| Formula | Space group | Case | Method | Remark | Result |
|---|---|---|---|---|---|
| K13Fe4O17 | P1 | - | r²SCAN+U | - | mass density 2.69 g/cm3; formation energy with respect to competing phases 38 meV atom⁻¹ |
| Mn2VO4 | Cm | - | r²SCAN+U | - | maximum on-site magnetic moment 4.13 Bohr magnetons; volume magnetization μ_0M 0.00 T; energy change from FM to the most stable non-FM ordering -21.2 meV per magnetic atom |
| YTh2Ni3Al3 | Amm2 | no spin | r2SCAN | - | theoretical energy gap 0.0 eV |
| tetragonal WSrO₄ | I4₁/amd, tetragonal | - | HSE06 | - | theoretical energy gap 6.2 eV |
| tetragonal VAl₂O₄ | P4₁22, tetragonal | - | r2SCAN | - | mass density 4.22 g/cm3; formation energy with respect to competing phases 35 meV atom⁻¹; E_coh 6.31 eV atom⁻¹ |
| TlOBr | R-3m | orbitals: Br O Tl | r²SCAN+rVV10 | - | theoretical offset of the lowest direct gap above the band gap E_g in a free-standing single layer 0.00 eV; monolayer ionization potential 7.38 eV; vacuum potential step across an isolated monolayer 0.00 eV; theoretical band gap increase from bulk to freestanding monolayer 0.48 eV; 2D magnetization M_2D of a freestanding layer 0 μB per nm² |
| hexagonal CuLi₅N₂ | P6/mmm, hexagonal | - | HSE06 | - | theoretical minimum direct band gap 1.92 eV |
| MgCoO2 | R-3m | - | r²SCAN+U | - | mass density 5.04 g/cm3; formation energy with respect to competing phases 4 meV atom⁻¹ |
| monoclinic NbSeCl | P2₁/m, monoclinic | - | r²SCAN+rVV10 | - | theoretical energy gap 0.0 eV |
| Mn2O3(OH) | P21 | - | r²SCAN+U+rVV10 | - | volume 9 A^3/atom |
| tetragonal AlTh₆Ge₂ | I4/mcm, tetragonal | - | r2SCAN | - | volume 28 A^3/atom |
| sinhalite (AlMgBO₄) | - | - | r2SCAN | - | theoretical minimum direct band gap 7.33 eV |
| LaMnSb2 | P4/nmm | - | r²SCAN+rVV10 | - | maximum on-site magnetic moment 4.15 Bohr magnetons; volume magnetization μ_0M 0.00 T; magnitude of the spin polarisation of the Fermi-level density of states 0.0 %; energy change from FM to the most stable non-FM ordering -1 meV per magnetic atom |
| monoclinic ErO₂H | - | - | r2SCAN | 4f moments left out | net spin moment 0.0 μB/atom |
| trigonal La₂Pb₃Br₁₂ | P3̄, trigonal | - | PBE | - | formation energy per atom -1.4 eV atom⁻¹ |
| hexagonal ReScSi | P6̄2m, hexagonal | - | r2SCAN | - | mass density 9.09 g/cm3; E_coh 6.05 eV atom⁻¹; DOS(E_F) 0.80 per eV per atom |